We ran r2SCAN meta-GGA on the (11-20) surface of KCuSe (P63/mmc) (8.2 Å film) and found that its γ_surf is 0.39 J/m2.